A V_Te[0] center (next to 2 Bi, 3 Na and 1 Sb) in Na2BiSbTe4 [P2/m, #10] (32-atom supercell, elemental reference states) was studied in GGA-PBEsol, where its ΔEf equals 1.77 eV.